Computed values

We ran PET-MAD-S 1.6 (machine-learned potential) on a Bi atom occupying a Sn lattice site in BaGaSnH (P3m1) (substituted fraction x = 1/9) and found that its substitution energy is -0.08 eV.

We ran r2SCAN on AgCuGa2Se4 (Amm2) and found that its shear modulus (Hill average) is 21.77 GPa, its Young's modulus (Hill average) is 58.59 GPa, its Poisson's ratio (Hill average) is 0.345, its longitudinal speed of sound in a polycrystal is 4.067 km/s, its transverse speed of sound in a polycrystal is 1.976 km/s and its elastic Debye temperature is 231.3 K.

When Hg3S2Se (P3m1) is calculated with PET-OMat-S+D3(BJ) (machine-learned potential), the volume is 27.1 Å³/atom.

We ran r2SCAN on ordered MgTe0.5S2.5 (C2/c) and found that its mean distance from Te to its 6 nearest neighbours is 2.721 Å.